First-principles data

Cs2CeIBr5 (space group Cm)
functional: DFT (PBEsol)
alloy formation enthalpy from the P-3m1 parent compounds Cs2CeBr6 and Cs2CeI6: 3.577 meV per atom

Cs2CeI5Br (space group Cm)
functional: DFT (PBEsol)
alloy formation enthalpy from the P-3m1 parent compounds Cs2CeBr6 and Cs2CeI6: 2.332 meV per atom